crystal; case; theory; remark; log10 of the uptake rate on H-terminated Si(110) over that on SiO2 (150 °C); log10 of the uptake rate on H-terminated Si(110) over that on SiO2 (250 °C); log10 of the uptake rate on H-terminated Si(110) over that on SiO2 (350 °C)
Si(110), with one H on each top Si atom versus amorphous SiO2 with 4.1 OH per nm²; initial uptake of tetrakis(ethylmethylamido)hafnium with no inhibitor, precursor at 10 Pa; transition-state theory on HSE06-D3(BJ)//r2SCAN+rVV10 (no better than guessing on published processes); "r2SCAN+rVV10 missed its lab check on sticking probabilities; first steps on ideal surfaces, not a film's selectivity; one patch of a glass that a learned potential made; the slab has a lower form; this approach missed its lab check on selectivity; uptake on H-terminated Si(110) may be too high; uptake on SiO2 may be too high"; -5.5; -5.7; -5.8